First-principles data

Task: estimate the PBEsol result for calcium at the Σ3 (111)[1-10] symmetric tilt grain boundary in fcc copper (one solute atom per 0.66 nm²) (remark: the same calculation in r2SCAN missed its lab check).
Answer: energy change on moving the solute from a substitutional site in bulk Cu to the most stable segregation site 0.05 eV